Calculated properties

When monoclinic Al₂Ni (100) (C2/m) (slab thickness = 6.4 Å) is calculated with r2SCAN, the work function Φ is 4.58 eV.
When hexagonal CuAuZr (112̄0) (P6̄m2) (slab thickness = 13.4 Å) is calculated with PBEsol, the work function Φ is 4.40 eV.
When monoclinic Cu₂RuY₈ (110) (C2/m) (slab thickness = 9.6 Å) is calculated with PBEsol, the work function Φ is 3.03 eV.
We ran PBEsol on the (11-20) surface of Mg4Pd2GaAl (P-6m2) (8.8 Å film) and found that its work function Φ is 4.20 eV.
We ran optPBE-vdW on hexagonal AuCuO₂ (101̄0) (P6₃/mmc) (slab thickness = 7.7 Å) and found that its work function Φ is 6.08 eV.
When cubic GaNi₂Hf (110) (Fm3̄m) (slab thickness = 8.5 Å) is calculated with r2SCAN+rVV10, the work function Φ is 4.17 eV.
When tetragonal ZnZr₅ (110) (P4/mmm) (slab thickness = 6.7 Å) is calculated with HSEsol, the work function Φ is 3.92 eV.
We ran HSE06 on trigonal CuCoRhIr (112̄0) (P3m1) (slab thickness = 4.0 Å) (remark: doubtful) and found that its work function Φ is 4.16 eV.
We ran TM on orthorhombic Pd₄Pt₃Hf (010) (Immm) (slab thickness = 6.0 Å) and found that its work function Φ is 4.91 eV.
We ran PBEsol on hexagonal NiMn₅ (101̄0) (P6̄2m) (slab thickness = 3.7 Å) and found that its work function Φ is 4.44 eV.
When a (010) film of Pd₃MgP (slab thickness of about 8 Å, indexed in the ordered cell, Mg atoms nearest the surface replaced with Hg) is calculated with HSE06, the work function Φ is 4.66 eV.
We ran HSE06 on hexagonal ZrHfSbAs (112̄0) (P6̄m2) (slab thickness = 5.8 Å) and found that its work function Φ is 4.08 eV.
We ran PBEsol on a neutral Se-site vacancy (site 2 of 3) in a sheet of ordered HfS₀.₅Se₁.₅ (supercell of 36 atoms) and found that its work function Φ is 4.83 eV.
When monoclinic Ir₂Y₅ (001) (C2/c) (slab thickness = 3.5 Å) is calculated with r2SCAN, the work function Φ is 2.68 eV.
We ran HSE06 on tetragonal Pt₃Rh₅ (110) (P4/mmm) (slab thickness = 7.7 Å) and found that its work function Φ is 5.41 eV.
When orthorhombic RhLaGe₂ (001) (Cmcm) (slab thickness = 8.7 Å) is calculated with PBEsol, the work function Φ is 4.01 eV.